First-principles data

Crystal	System	Theory	Remark	Result
clean ruthenium (0001) surface	reaction HfCp(NMe2)3 → C11H22HfN3* + H* (by C-H scission; HfCp(NMe2)3 = (cyclopentadienyl)tris(dimethylamido)hafnium) at a full inhibitor layer of 3-hexyne (bound by hexyne → C6H9* + ½ H2; 3.2 per nm²), 1.57 nm² supercell	r²SCAN+rVV10	-	interatomic distance between the reacting carbon and hydrogen atoms at the transition state 1.83 Å; interatomic distance between the reacting hydrogen and ruthenium atoms at the transition state 1.83 Å; interatomic distance between the reacting carbon and ruthenium atoms at the transition state 3.16 Å
clean tungsten (110) surface	reaction Mo(NMe2)4 → C8H23MoN4* + H* (by C-H scission; Mo(NMe2)4 = tetrakis(dimethylamido)molybdenum) at a full inhibitor layer of (dimethylamino)trimethylsilane (bound by SiMe3(NMe2) → SiC5H14N* + ½ H2; 2.0 per nm²), 1.48 nm² supercell	r²SCAN+rVV10	an unconfirmed saddle	interatomic distance between the reacting carbon and hydrogen atoms at the transition state 1.61 Å; interatomic distance between the reacting hydrogen and tungsten atoms at the transition state 1.90 Å; interatomic distance between the reacting carbon and tungsten atoms at the transition state 2.74 Å